First-principles data

Crystal & Symmetry & Theory & Calculated energy gap [eV] \\
\hline
B3 H12 K1 Zn1 & R3 & hybrid DFT (HSE06) & 7.45 \\
As1 Br6 Fr2 Na1 & Fm-3m & hybrid DFT (HSE06) & 3.19 \\
Co2 Ga1 N1 Ni1 & P4/mmm & hybrid DFT (HSE06) & 0.00 \\
Zn2Mn2Nb2O9 & P-3c1 & hybrid DFT (HSE06) & 3.16 \\
Li3 P2 Ra1 & C2/m & DFT (r2SCAN) & 0.77 \\
Ga1 Sr1 Zn1 & C2/m & DFT (r2SCAN) & 0.00 \\
Cu1 La2 S5 Y1 & Pnma & hybrid DFT (HSE06) & 1.52 \\
Y2SbO2 & I4/mmm & DFT (r2SCAN) & 0.00 \\